RPBE//rev-vdW-DF2 gives Mo(CO)6* splitting into Mo(CO)5* and CO* on the (112) facet of tetragonal MoSi2, Si-terminated, with 4.8 CH3 per nm² preadsorbed (A = 1.65 nm²) (remark: the surface itself rearranges; the layer rearranges into a higher form than its reference, and a lower one may exist; it binds differently on the clean surface) a ΔETS relative to the clean surface (gas-phase reference for both) of 3.17 eV. optB88-vdW//rev-vdW-DF2 gives the reaction Ru(C6H6)(chd)* + O* → Ru(chd)* + cyclo[CH(O)CHCHCHCHCH]* on Ru(0001) precovered with 5.0 O per nm² (1.59 nm² cell, chd: 1,3-cyclohexadiene) (remark: the same calculation in rev-vdW-DF2 missed its lab check on clean surfaces' barriers; the clean surface's value is doubtful; only an estimate, as no saddle converged; the clean surface's cell may differ in width) a ΔETS relative to the clean surface (gas-phase reference for both) of 0.56 eV. rev-vdW-DF2 gives the reaction AlH3(N(CH3)3)* → AlH3* + N(CH3)3* on Mo(110) precovered with 2.3 acac per nm² (1.75 nm² cell, acac: acetylacetonate) (remark: this method missed its lab check on clean surfaces' barriers; the layer has a lower arrangement that the search missed; the clean surface was searched harder than the layer; only an estimate, as no saddle converged; the clean surface's cell may differ in width) a ΔETS relative to the clean surface (gas-phase reference for both) of 0.58 eV. optB88-vdW//rev-vdW-DF2 gives N2H4* dissociation to NH2NH* and H* on the Ir(111) surface with 1.9 preadsorbed EtCp ligands per nm² (A = 1.61 nm²) (remark: the same calculation in rev-vdW-DF2 missed its lab check on clean surfaces' barriers; the clean surface's cell may differ in width) a ΔETS relative to the clean surface (gas-phase reference for both) of 0.44 eV. rev-vdW-DF2 predicts that the step Rh(CH2CHCH2)3* + H* → Rh(CH2CHCH2)2* + CH3CHCH2* on Rh(211) with a preadsorbed H coverage of 11.2 nm⁻² (A = 1.78 nm²) (remark: this method missed its lab check on clean surfaces' barriers; a lower path, on which other bonds change too, may exist; the clean surface's value is doubtful; the barrier may be too low, as DFT didn't follow the whole path; the clean surface's cell may differ in width; it binds differently on the clean surface) has a ΔETS relative to the clean surface (gas-phase reference for both) of 1.40 eV. optB88-vdW//rev-vdW-DF2 predicts that the reaction SiH3Cl* → SiH2Cl* + H* on Si-terminated CoSi2(111) precovered with 1.3 iPr-amd per nm² (1.49 nm² cell, iPr-amd: N,N'-diisopropylacetamidinate) (remark: the same calculation in rev-vdW-DF2 missed its lab check on clean surfaces' barriers; the clean surface's cell may differ in width; DFT didn't follow the whole path; the clean surface's value is doubtful; it binds differently on the clean surface) has a ΔETS relative to the clean surface (gas-phase reference for both) of 0.23 eV. rev-vdW-DF2 predicts that the reaction Al(N(CH3)2)3* → Al(N(CH3)2)2* + N(CH3)2* on Al-terminated RuAl(100) precovered with 2.5 (Cp) per nm² (A = 1.61 nm²) (remark: this method missed its lab check on clean surfaces' barriers; it binds differently on the clean surface) has a ΔETS relative to the clean surface (gas-phase reference for both) of 2.15 eV. rev-vdW-DF2 gives TaCl* decomposition into Ta* and Cl* on the Al-terminated (110) surface of Al3Ta precovered with 2.9 I atoms per nm² (A = 1.4 nm²) (remark: this method missed its lab check on clean surfaces' barriers) a ΔETS relative to the clean surface (gas-phase reference for both) of -1.01 eV. rev-vdW-DF2 gives the SiCl4* → SiCl3* + Cl* step on a CoSi(100) slab with Co/Si termination and 1.3 iPr-amd per nm² already adsorbed (1.56 nm² cell, iPr-amd: N,N'-diisopropylacetamidinate) (remark: this method missed its lab check on clean surfaces' barriers; DFT didn't follow the whole path; the clean surface's cell may differ in width) a ΔETS relative to the clean surface (gas-phase reference for both) of 0.12 eV. RPBE//rev-vdW-DF2 predicts that the reaction Ni(CH2CHCH)* → Ni* + CH2CHCH* on Al/Ni-terminated NiAl(110) precovered with 6.4 Al(CH3) per nm² (A = 0.94 nm²) (remark: the layer rearranges into a higher form than its reference, and a lower one may exist; it binds differently on the clean surface) has a ΔETS relative to the clean surface (gas-phase reference for both) of 0.67 eV. rev-vdW-DF2 gives the reaction Ni(CH2CHCH2)2* → Ni(CH2CHCH2)(CH2CHCH)* + H* on Ni-terminated δ-Ni2Si(100) (axes b < a < c) precovered with 2.9 N(CH3)2 per nm² (1.05 nm² cell) (remark: this method missed its lab check on clean surfaces' barriers; the layer rearranges into a higher form than its reference, and a lower one may exist; it binds differently on the clean surface) a ΔETS relative to the clean surface (gas-phase reference for both) of 1.59 eV. rev-vdW-DF2 predicts that the reaction Cu(hfac)(cod)* → Cu(hfac)* + cod* on Al-terminated θ-CuAl2(001) precovered with 1.6 hfac per nm² (1.83 nm² cell, cod: 1,5-cyclooctadiene, hfac: hexafluoroacetylacetonate) (remark: this method missed its lab check on clean surfaces' barriers; the barrier may be far too high, as the path may not begin at the reactant's lowest pose; the surface itself rearranges; the layer rearranges into a higher form than its reference, and a lower one may exist; it binds differently on the clean surface; further bonds break past the saddle) has a ΔETS relative to the clean surface (gas-phase reference for both) of 1.17 eV. r2SCAN+rVV10//rev-vdW-DF2 predicts that the reaction RhF6* → RhF5* + F* on Si-terminated MnP-type RhSi(011) (axes b < a < c) precovered with 10.1 F per nm² (1.58 nm² cell) (remark: the same calculation in rev-vdW-DF2 missed its lab check on clean surfaces' barriers; the layer has a lower arrangement that the search missed; the saddle has no imaginary mode on a rigid slab; a structure isn't fully relaxed; the surface itself rearranges; the layer rearranges into a higher form than its reference, and a lower one may exist; may include a further rebuilding of the surface) has a ΔETS relative to the clean surface (gas-phase reference for both) of 0.27 eV. rev-vdW-DF2 predicts that the elementary step SiH3CH3* → SiH2CH3* + H* on the Si-terminated (110) surface of Mo3Si at a preadsorbed Si coverage of 17.7 nm⁻² (A = 1.35 nm²) (remark: this method missed its lab check on clean surfaces' barriers; the search may have missed a lower arrangement of the layer; it binds differently on the clean surface) has a ΔETS relative to the clean surface (gas-phase reference for both) of 1.42 eV. r2SCAN+rVV10//rev-vdW-DF2 gives the elementary step SiH2I2* → SiH2I* + I* on NiSi2(111) (Si termination) with PF3 pre-adsorbed at 1.7 per nm² (A = 1.15 nm²) (remark: the same calculation in rev-vdW-DF2 missed its lab check on clean surfaces' barriers; only an estimate, as no saddle converged; it binds differently on the clean surface) a ΔETS relative to the clean surface (gas-phase reference for both) of -0.14 eV. optB88-vdW//rev-vdW-DF2 gives the reaction SiHCl3* → SiHCl2* + Cl* on Ni/Si-terminated NiSi(111) precovered with 2.6 PF3 per nm² (1.16 nm² cell) (remark: the same calculation in rev-vdW-DF2 missed its lab check on clean surfaces' barriers; the layer rearranges into a higher form than its reference, and a lower one may exist; the saddle is mainly another motion than the bond's breaking; it binds differently on the clean surface) a ΔETS relative to the clean surface (gas-phase reference for both) of -0.02 eV. optB88-vdW//rev-vdW-DF2 predicts that the reaction Ti(N(CH3)2)4* → Ti(N(CH3)2)3* + N(CH3)2* on Si-terminated C54-TiSi2(111) precovered with 7.7 CH3 per nm² (A = 1.82 nm²) (remark: the same calculation in rev-vdW-DF2 missed its lab check on clean surfaces' barriers; the barrier may be too high, as the path starts above the reactants' lowest state; the surface itself rearranges; the layer rearranges into a higher form than its reference, and a lower one may exist; the clean surface was searched harder than the layer; it binds differently on the clean surface) has a ΔETS relative to the clean surface (gas-phase reference for both) of 3.12 eV. rev-vdW-DF2 predicts that the reaction SiH3Cl* → SiH3* + Cl* on Si-terminated NbSi2(10-12) precovered with 5.2 I per nm² (1.53 nm² cell) (remark: this method missed its lab check on clean surfaces' barriers; the saddle has no imaginary mode on a rigid slab; the surface itself rearranges; the layer rearranges into a higher form than its reference, and a lower one may exist; it binds differently on the clean surface) has a ΔETS relative to the clean surface (gas-phase reference for both) of 0.62 eV.